First-principles data

PBEsol+D3(BJ)-ATM predicts that ordered Rb0.5K0.5NaSe in P4mm, no. 99 has a ΘD (elastic) of 214.5 K. PBEsol+D4+SOC gives ordered GaP0.25As0.25Sb0.5 in Pmm2, no. 25 a ΘD (elastic) of 300.6 K. hybrid DFT (HSE06) gives TaNbSi in Fmmm, no. 69 a ΘD (elastic) of 427.6 K. DFT (PBEsol) gives AlNbO4 in I4_1md, no. 109 a ΘD (elastic) of 717.4 K. DFT (PBEsol) predicts that Rb2H2S in C2/c has a ΘD (elastic) of 189.1 K. DFT (PBEsol) predicts that ordered YSc0.5In0.5N2 in I4/mmm, no. 139 has a ΘD (elastic) of 610.9 K. DFT (r2SCAN) gives Au4AgIn in C2/m, no. 12 a ΘD (elastic) of 144.9 K. DFT (PBEsol) gives Y2PdNiAl4 in Amm2, no. 38 a ΘD (elastic) of 407.6 K. DFT (PBEsol) predicts that TiCr5 in C2/m has a ΘD (elastic) of 528.3 K. DFT (r2SCAN) predicts that Sn6S3Te2Se in Cm, no. 8 has a ΘD (elastic) of 168.5 K. DFT (PBEsol) gives InGa2BAs4 in R3m, no. 160 a ΘD (elastic) of 319.6 K. PET-MAD-S 1.6 (machine-learned potential) predicts that BaCu2SnS3Se in P1, no. 1 has a ΘD (elastic) of 224.6 K. DFT (PBEsol) gives MgCd2ZnTe4 in R3m a ΘD (elastic) of 175.4 K. DFT (PBEsol) predicts that RbCuTe in P6_3/mmc, no. 194 has a ΘD (elastic) of 207.5 K. DFT (PBEsol) gives VMnGa in I4mm, no. 107 a ΘD (elastic) of 496.3 K. hybrid DFT (HSE06) predicts that In2GaNAs2 in P3m1, no. 156 has a ΘD (elastic) of 287.9 K. hybrid DFT (HSE06) gives Sc2AlSiGe in Imm2 a ΘD (elastic) of 483.2 K. DFT (PBEsol) predicts that SrCu2P in I-4m2, no. 119 has a ΘD (elastic) of 304.0 K. DFT (PBEsol) gives ordered Sn0.25Si0.75 in Fmm2, no. 42 a ΘD (elastic) of 365.9 K. PET-OMat-S (machine-learned potential) gives WInO4 in C2/m, no. 12 (remark: doubtful: it relaxed to a cell whose proportions differ from the given one's by over 8%) a ΘD (elastic) of 442.8 K. DFT (PBEsol) gives SrLaPt2Ge6 in Amm2 a ΘD (elastic) of 268.3 K. DFT (PBEsol) predicts that chalcopyrite MgSnSb2 has a ΘD (elastic) of 188.6 K. DFT (PBEsol) predicts that MoPd3 in I4/mmm, no. 139 has a ΘD (elastic) of 405.2 K. DFT (PBEsol) predicts that ZnSnCl6 in R-3, no. 148 has a ΘD (elastic) of 260.6 K.